First-principles data

| Compound | Symmetry | Case | Functional | Remark | Magnetization M [μB per atom] |
|---|---|---|---|---|---|
| CsNdS2 | R-3m | - | r2SCAN+SOC | - | 0.75 |
| NpRu₂Si₂ | I4/mmm | (100)-oriented surface, 4.1 Å film | PBEsol+SOC | doubtful: differences from other cells or methods may come from unequal k-meshes, smearings or other settings | 0.62 |
| Cs₂NaCrF₆ | Fm3̄m | (110)-oriented surface, 9.2 Å film | r2SCAN | - | 0.30 |
| V₂CrB₆ | P6/mmm | - | HSE06 | - | 0.15 |
| Co₂PtNi₃ | R3̄m | - | HSE06 | doubtful: the cells may be in different spin or electronic states, so their differences needn't come from the stated change | 1.18 |
| Co2NiAl3 | P3m1 | (11-20) surface, 5.4 Å film | r2SCAN | - | 0.59 |
| hexagonal UPt₃ | - | (0001)-oriented surface, 9.9 Å film | LDA | - | 0.33 |
| MnTeMoO₆ | P2₁2₁2 | 2D sheet, 2 layers | HSE03 | not the ground state | 0.56 |
| TiAl3-type VPt₃ | - | (100)-oriented surface, 7.7 Å film | r2SCAN | - | 0.29 |
| Ag2Cu3Al | - | (001) film, about 13 Å thick (on the ordered crystal's own axes), with Co for the outermost Ag | PBEsol+SOC | - | 0.23 |
| TaMoSi | - | thin (010)-oriented layer, about 12 Å thick ({100} on the underlying tetragonal axes), with V for the outermost Ta | HSE06 | - | 0.16 |
| Mn₃Co | P4/mmm | (110)-oriented surface, 7.9 Å film | PBEsol | doubtful | 1.27 |
| MnRhP | Pnma | (010)-oriented surface, 7.2 Å film | PBEsol | - | 1.03 |
| CuO₂Br | R3̄m | (112̄0)-oriented surface, 6.3 Å film | LDA | - | 0.00 |
| MnPt₄Ni₅ | P4/m | - | PBEsol | - | 0.75 |
| Cu₃V₂O₈ | - | thin (001)-oriented layer, about 12 Å thick, with S for the outermost O | r2SCAN | - | 0.15 |